{"compound": "AlNi", "space_group": "Pm-3m", "system": "freestanding 1.07-nm-thick (111)-oriented thin film, 13 atomic layers, both faces Al-terminated, with 7.1 F atoms/nm² adsorbed in an ordered layer on the top face, 300 K, current along [10-1], by projection on atomic spheres", "method": "r²SCAN", "layer-resolved ballistic conductance fraction (layer 12 from the top, Ni plane) [%]": 10.0, "layer-resolved ballistic conductance fraction (layer 13 from the top, Al plane) [%]": 1.7}
{"compound": "Cu", "space_group": "Fm-3m", "system": "free-standing 3.1 nm thick (111) film, 15 atomic layers, with 9 H atoms/nm² adsorbed in an ordered layer on the top face, 300 K, current along [10-1], by projection on atomic spheres", "method": "r²SCAN", "fraction of the ballistic conductance carried by layer 12 from the top [%]": 6.8, "fraction of the ballistic conductance carried by layer 13 from the top [%]": 6.9, "fraction of the ballistic conductance carried by layer 14 from the top [%]": 6.4, "fraction of the ballistic conductance carried by layer 15 from the top [%]": 6.8}